compound, symmetry, case, functional, elastic strain energy [meV/atom], avg. in-plane stress (+ = tension) [GPa]
Ge2Sn3, R3m, +4.5% biaxial strain in the (0001) plane, DFT (LDA), 38.09, 4.438